We ran PBEsol ΔSCF on r²SCAN geometries on Hf on Al's site next to a vacancy of O in α-Al2O3 (R-3c) (charge +1, atom: Hf with 5 O at 1.99 to 2.27 Å, part of the defect) (remark: such values missed their lab check, which had only other elements; the frozen core may make Hf's shifts 10 to 20% too large) and found that its Hf 4f core-level shift with respect to Hf_Al in the +1 charge state is -0.15 eV. When a Si vacancy near the SiO2/4H-SiC(11-20) interface (4H-SiC side of interface 1, 0.7 Å deep, C_3O_1 site) is calculated with HSE06 (remark: one site in one model; one charge is only metastable; the defect moves or rebonds away from this site; includes a wider rearrangement of the stack; its rebonding leaves an atom further out short of a bond; this method missed its lab check), the (-1/-3) charge transition level above the a-SiO2 VBM is 5.59 eV and the separation between the amorphous SiO2 conduction-band edge and the -1/-3 trap level, EC − Et is 1.88 eV. We ran GGA-PBEsol on the band of the Si-O stretch of OH bonded to Si (mixed with the motion of the slab's own bonds; 2 modes per cell) at the reacting site after the step O-H* + BCl3 → O-BCl2* + HCl on hydroxylated α-cristobalite SiO2(101) (single silanols, 4.9 OH/nm²) (simulation cell of 1.6 nm²) (remark: not checked against measurements; the product may have lower forms) and found that its integrated IR absorption intensity per cell, polarised along the surface normal is 25 km/mol. When a perovskite cell of 8 SrTiO3 units with co-substitution of 1 Sr by Ba and 1 Ti by Hf (one quasi-random cell, stress-free, space group R3) is calculated with HSE06 on r²SCAN+rVV10 geometries (remark: not checked against measurements), the calculated E_gap is 3.8 eV. When O2 adsorbed on bare anatase TiO2(001) (coverage 0.78 per nm², intact) is calculated with rev-vdW-DF2//r²SCAN+rVV10 (remark: not checked against measurements; the real surface's reconstruction is left out; the surface is metastable, as it has a lower form), the adsorption energy, negative when adsorption is favourable is -0.13 eV. We ran LAK on r²SCAN geometries on a Ga atom (bonded to 5 O; 3.29 Å from the defect) at an O vacancy holding two H (charge 0; as two H on metals; the missing O was bonded to 3 In and 1 Ga; nearest metals In at 2.1 Å, Ga at 2.2 Å, In at 2.4 Å, In at 2.4 Å and Ga at 3.7 Å) in amorphous 3:2:1 indium-gallium-zinc oxide (remark: such values missed their lab check; a learned potential made the glass) and found that its ⁷¹Ga quadrupolar coupling constant C_Q is -29.7 MHz. When the V_{O}–V_{In} complex in bixbyite In2O3 (No. 206) (6-fold O-coordinated In site, mean distance 2.19 Å, total magnetic moment 1 μB for q = +2 and 0 μB for q = +1) is calculated with DD-r²SCAN (remark: one charge is never the lowest (negative U); such barriers missed their lab check, and real ones can be far lower), the classical electron capture barrier at charge +2 from the configuration coordinate diagram is 0.00 eV and the Marcus barrier for electron capture in charge state +2 is 0.00 eV. We ran optB88-vdW//rev-vdW-DF2 on the step CH3CH2OH* → CH3CH2O* + H* on TMM-precovered Ru(0001) (2.9 TMM/nm²) (1.02 nm² cell, tmm: trimethylenemethane) (remark: not checked against measurements) and found that its energy of reaction with all species adsorbed separately is -0.34 eV. When vacancy-assisted zinc migration in RuTi (No. 221) (on the Ru sublattice, in a pair with one Ru vacancy) is calculated with optB86b-vdW on r²SCAN geometries (remark: not checked against measurements; an upper bound; activation energies built on it missed their lab check), the migration barrier in all three dimensions is 3.97 eV and the highest transition-state energy among the impurity hops, referenced to the ground-state impurity–vacancy complex is 3.23 eV. When the reaction RuCp2 → C10H9Ru* + H* (dissociative adsorption) on uncovered Ir(111) surface (surface supercell of 1.02 nm²) is calculated with r²SCAN+rVV10 (remark: the saddle may be that of another motion), the d(H–C) at the TS (bond cleaved) is 1.11 Å and the lower bound on the imaginary frequency of the transition state is 42 cm-1. We ran GGA-PBEsol on non-polar orthorhombic (Pbcn) HfO2 with Se on 1.56% of the anion sites (unstrained Hf32O63Se supercell) (remark: not checked against measurements) and found that its smallest pseudocubic lattice constant is 4.930 Å, its bpc (apc ≤ bpc ≤ cpc) is 5.213 Å and its longest pseudocubic axis is 5.727 Å. When the reaction OH(surface) + HF(g) → F(surface) + H2O(g) on hydroxylated MgO(111), with 13.1 bridging OH per nm², after replacing 6.6 OH per nm² by F (0.92 nm² cell) is calculated with r²SCAN+rVV10 (remark: not checked against measurements), the mean reaction energy between zero coverage and this coverage is -0.84 eV and the coverage-averaged reaction energy, 3.3 nm⁻² → this coverage is -0.77 eV. When Be on Ga's site next to In on Ga's site in wurtzite GaN (P63mc) (charge 0, spin 1/2, about C1 symmetry, nucleus: In with 4 N at 2.10 to 2.12 Å, part of the defect, 3.82 Å from the atom with the most spin) is calculated with HSE06 (remark: the sign means little, as η is near 1), the ¹¹⁵In nuclear quadrupole coupling constant is -63.2 MHz and the asymmetry of the EFG tensor is 0.92. When H3O⁺-assisted hydrolysis of the Sn–N bond of SnF3-NHSn(OH)3 (a model cluster for the oxidized tin nitride surface) in water (reactants plus 3 explicit H2O, etchant conc. 1 M, hydrolysis route) is calculated with r²SCAN-D4/SMD//B3LYP-D4 (remark: this method missed its lab check; the metal has fewer neighbors than in many solids, so may react far more easily than its film; the metal may hold too few waters; ωB97M-V's barriers on metals are below measured ones; forms with a further bridge, which can be much lower, were left out), the Gibbs free energy barrier at 25 °C (largest rise from the reactants or any preceding minimum) is 92.3 kJ/mol and the log10(k_Eyring/s⁻¹) per bond at 25 °C with 1 mol/L etchant is -3.4. When a Ge•(Si₂Ge) dangling bond near the relaxed Si0.5Ge0.5(001)/SiO2 boundary (1.4 Å into the Si0.5Ge0.5 from interface 1, total charge 0, reaction: Ge• + HF → Ge-F + H) is calculated with HISS + transition-state theory with a kT/h prefactor (remark: one path at one site in one model; the released atom ends up bonded, not free; not checked against measurements), the log₁₀ of the forward reaction rate (s⁻¹) including zero-point energy at 125 °C is -9.8, the log₁₀ of the forward reaction rate (s⁻¹) including zero-point energy at 400 °C is -0.3, the log10 kr (s⁻¹, ZPE-corrected, T = 125 °C) is -3.0 and the log10 kr (s⁻¹, ZPE-corrected, T = 400 °C) is 3.8. We ran rev-vdW-DF2 on r²SCAN+rVV10 geometries on one H2O molecule in amorphous phase of La2Hf2O7 (site of lowest insertion energy in one supercell, nearest atom of the unperturbed glass 2.28 Å from its center, tightest contact H–O 1.76 Å) (remark: not checked against measurements; a learned potential made the glass; bonds of the glass change; for the intact gas, which may also react with the glass; the energy may include a settling of the glass; a lower site may be missing) and found that its solution energy E_sol (gas-phase reference, negative = bound) is -0.82 eV. When a Si atom (bonded to 1 H at 1.56 Å and 3 Si at 2.33 to 2.34 Å; bonded to the added H; 0.9 Å into the Si from the interface) at interstitial H (charge +1; at the interface) in a stack of pseudomorphic Si0.5Ge0.5 layer on the Si(001) substrate is calculated with HSE06 ΔSCF (remark: atoms' shifts narrowly missed their lab check; one small model of the interface; the frozen core made Si's shifts 12% too large in test molecules), the Si 2p chemical shift relative to the same atom in the absence of the defect is 0.85 eV. We ran HSE06 + one-dimensional multiphonon theory on Mn on Ge's site in rutile GeO2 (P42/mnm) (net spin 3 μB at charge 0 and 4 μB at charge -1) (remark: a lower electronic state was found; other routes probably dominate; such values missed their lab check badly, and real capture can be far faster) and found that its hole trapping cross-section at 300 K, direct multiphonon mechanism, trap charge -1 before capture is 1e-23 cm², its hole trapping cross-section at 150 K, direct multiphonon mechanism, trap charge -1 before capture is 1.2e-23 cm², its hole trapping cross-section at 450 K, direct multiphonon mechanism, trap charge -1 before capture is 1.7e-23 cm², its direct multiphonon hole capture coefficient at 300 K for the defect in charge state -1 is 1.1e-16 cm³/s and its activation energy of the hole capture cross section near 300 K for charge state -1 is 0.02 eV. We ran r²SCAN on an O atom (bonded to 2 In and 1 Ga; 2.37 Å from the defect) at interstitial H (charge +1; as a hydroxyl; nearest metals Ga at 2.4 Å, In at 2.6 Å, Ga at 2.7 Å, Zn at 2.9 Å and Ga at 3.2 Å) in amorphous 1:3:2 indium-gallium-zinc oxide (remark: not checked against measurements; a learned potential made the glass; without the cell's charged background, about 0.2 eV higher per unit of positive charge; with the core hole its sign may differ) and found that its initial-state O 1s core-level shift (CLS) from the mean O binding energy in the defect-free film is -0.47 eV and its initial-state oxygen 1s core-electron binding energy minus that of the same atom without the defect is -0.01 eV. When the Sr_{Hf}–N_{O} complex in ferroelectric orthorhombic HfO2 (energetically preferred configuration in each charge state) is calculated with HSE06 (remark: its two charges lie on unlike sites or axes; not checked against measurements), the (+1/0) thermodynamic transition level above the valence band edge is 1.87 eV, the shift per unit pressure of the (+1/0) defect level measured from the valence band edge, ET − EV is -13 meV/GPa and the pressure coefficient of the energy separation from the (+1/0) level up to the CBM is 21 meV/GPa. When B on Ga's site next to O on As's site in zinc-blende GaAs (F-43m) (charge 0, spin 1/2, about C3v symmetry, nucleus: Ga with 4 As at 2.46 Å, 7.62 Å from the atom with the most spin, mean of 3 alike) is calculated with PBEsol on HSE06 geometries (remark: this charge is never the stable one), the ∫(ρ↑ − ρ↓) dV over the atom's Voronoi cell is 0.006 electrons. When CH2C(C)NH2* → CHC(C)NH2* + H* on Co/Si-terminated CoSi2(110) is calculated with RPBE//rev-vdW-DF2 (remark: not checked against measurements), the energy of reaction with all species adsorbed separately is -0.09 eV. We ran DD-r²SCAN on Cu on Zr's site in monoclinic ZrO2 (P21/c) (net spin 1 μB at charge -2 and 0 μB at charge -3) (remark: such values missed their lab check) and found that its Franck–Condon energy EFC in final charge state -2, from the ground-state geometry of initial charge state -3 is 1.12 eV, its Huang–Rhys factor S for relaxation in charge state -2 from the geometry of charge state -3 is 24, its ħω_eff, charge state q = -2, along the -2/-3 configuration coordinate is 40 meV, its Franck–Condon energy EFC in final charge state -3, from the ground-state geometry of initial charge state -2 is 1.09 eV, its Huang–Rhys factor S for relaxation in charge state -3 from the geometry of charge state -2 is 26 and its ħω_eff, charge state q = -3, along the -2/-3 configuration coordinate is 35 meV. We ran optB86b-vdW on r²SCAN geometries on W_{Al} in AuAl2 (No. 225) (chemical potentials bounded by the elemental phases or spontaneous vacancy formation, competing compounds not considered) (remark: not checked against measurements) and found that its dissolution energy of W from bulk W (Au-rich) is 2.66 eV and its dissolution energy of W from bulk W (Al-rich) is 3.32 eV. We ran harmonic transition-state theory on r²SCAN+rVV10//rev-vdW-DF2 on the step (CH3)2NNH2* → CH3N(CH2)NH2* + H* on hfac-precovered Rh(111) (1.3 hfac/nm²) (1.57 nm² cell, hfac: hexafluoroacetylacetonate) (remark: the same calculation in rev-vdW-DF2 missed its lab check on clean surfaces' barriers; the slab's lower magnetic state isn't used; may be too fast, as any rise to the separated fragments isn't counted) and found that its log10 of the forward rate coefficient in s⁻¹ at 200 °C is 7.1, its log10 of the forward rate coefficient in s⁻¹ at 300 °C is 8.1 and its log10 of the forward rate coefficient in s⁻¹ at 400 °C is 8.7. We ran GGA-PBEsol on the band of the antisymmetric Al-F stretch of F bonded to two Al (one mode per cell) at the reacting site after the step MoF6 → MoF5* + F* on Al(111) (clean) (simulation cell of 1.1 nm²) (remark: such values missed their lab check in r2SCAN+rVV10; the product may have lower forms) and found that its harm. freq. is 363 cm-1. When the Ge_{Ga}–C_{O} complex in β-Ga2O3 (No. 12) (charge 0, spin 1/2, on the Ga site with 4 O at a mean 1.84 Å and the O site with 3 Ga at a mean 1.87 Å, about C1 symmetry, nucleus: Ge with 3 O at 1.79 to 1.81 Å and 1 C at 1.83 Å, part of the defect, 1.83 Å from the atom with the most spin) is calculated with DD-PBE0 on HSE06 geometries (remark: the isotropic part lacks core polarization), the ⁷³Ge Fermi contact hyperfine interaction is 29.9 MHz and the b(⁷³Ge) (hyperfine tensor with A∥ = a + 2b) is -1.36 MHz. When a Zn atom (bonded to 4 O at 1.92 to 2.07 Å) (the lower in coupling of 2 such) in a-GaZnO (Ga:Zn = 1:5) (melt-quench model no. 5, without defects) is calculated with r²SCAN with semicore states (remark: such values missed their lab check; a learned potential made the glass), the ⁶⁷Zn quadrupolar coupling constant C_Q is 18.1 MHz. We ran binary-encounter-Bethe (BEB) theory on G0W0 levels//ωB97X-D3(BJ) on gaseous SiCl2(PMe3) (name: dichloro(trimethylphosphine)silicon) (remark: not checked against measurements) and found that its electron impact energy at maximum σ_ion is 64 eV. When an O atom (bonded to 1 In and 2 Ga; 2.94 Å from the defect) at an O vacancy holding one H (charge +1; as H on metal; the missing O was bonded to 2 In and 1 Zn; nearest metals In at 2.0 Å, Zn at 2.1 Å, In at 2.1 Å, Zn at 2.9 Å and Ga at 3.6 Å) in amorphous 2:1:2 indium-gallium-zinc oxide is calculated with r²SCAN (remark: not checked against measurements; a learned potential made the glass; without the cell's charged background, about 0.2 eV higher per unit of positive charge; with the core hole its sign may differ), the initial-state O 1s core-level shift (CLS) from the mean O binding energy in the defect-free film is 0.54 eV and the initial-state oxygen 1s core-electron binding energy minus that of the same atom without the defect is 0.25 eV. When polar orthorhombic (Pca21) HfO2 with La on 6.25% of the cation sites and Ta on 6.25% of the cation sites ((001) film at -2% biaxial strain, one quasi-random Hf28La2Ta2O64 cell, uniform polarization reversal with the polar and spacer layers swapping roles) is calculated with GGA-PBEsol (remark: not checked against measurements), the polarization switching barrier is 57.9 meV per formula unit, the energy offset of the reversed-polarization state from the starting state, without dopant migration is -3.1 meV per formula unit and the spontaneous polarization Ps (half the switched charge along c) is 57.9 μC/cm2. When an O atom (neighbours Ga at 1.83 Å (which has 3 O), Ga at 1.95 Å (5 O), In at 2.23 Å (6 O); 2.86 Å from the defect) at an O vacancy (charge +1; the missing O was bonded to 2 In and 1 Ga; nearest metals Ga at 1.8 Å, In at 2.1 Å, In at 2.3 Å, In at 3.2 Å and Ga at 3.3 Å) in a-InGaO (In:Ga = 2:1) is calculated with LAK on r²SCAN geometries (remark: not checked against measurements; a learned potential made the glass; the structure isn't a minimum in HSE06; it may ionize in a larger cell; this form is never the stable one in HSE06), the Fermi contact coupling A_iso of ¹⁷O is -66.4 MHz, the oxygen-17 principal hyperfine parameter A of smallest magnitude is -55.5 MHz, the principal ¹⁷O hyperfine coupling constant of intermediate magnitude is -55.6 MHz and the principal ¹⁷O hyperfine coupling constant of largest magnitude is -88.0 MHz.